Calculated properties

We ran r²SCAN+rVV10 on GeH<sub>4</sub> on an amorphous Al<sub>2</sub>O<sub>3</sub> film surface with [OH] = 7.2 nm⁻² (coverage 0.90 per nm², intact) (remark: not checked against measurements; one small patch, and a learned potential made the glass; the surface is metastable, as it has a lower form) and found that its adsorption energy E<sub>ads</sub> (negative = exothermic) is -0.40 eV. We ran rev-vdW-DF2//r²SCAN+rVV10 on AlEt3 adsorbed on α-cristobalite SiO2(101) with 4.9 single silanols per nm² (coverage 0.61 per nm², intact) (remark: the same calculation in r2SCAN+rVV10 missed its lab check; counts from the monomer, though the vapour can be largely dimers) and found that its adsorption energy E<sub>ads</sub> (negative = exothermic) is -1.15 eV. When Si<sub>2</sub>Cl<sub>6</sub> on the chlorinated (-111) surface of monoclinic HfO<sub>2</sub>, carrying 2.3 terminal and 6.9 bridging Cl per nm² (coverage 0.76 per nm², intact) is calculated with ωB97M-V//r²SCAN+rVV10 (remark: not checked against measurements), the adsorption energy E<sub>ads</sub> (negative = exothermic) is -0.57 eV. When AlMe2Cl adsorbed on Si(100)-(2×1), with one Br on each dimer atom (coverage 0.85 per nm², intact) is calculated with HSE06-D3//r²SCAN+rVV10 (remark: not checked against measurements; counts from the monomer, though the vapour can be largely dimers; at best metastable, as a reacted form is lower in r2SCAN+rVV10), the adsorption energy E<sub>ads</sub> (negative = exothermic) is -0.52 eV. When Mo(NMe2)4 adsorbed on Ru(0001), with a quarter layer of O in hcp hollows (2×2) (coverage 0.99 per nm², intact) is calculated with r²SCAN+rVV10 in VASP (remark: not checked against measurements; partly dissociated, with a bond stretched by over 18%), the adsorption energy E<sub>ads</sub> (negative = exothermic) is -3.42 eV.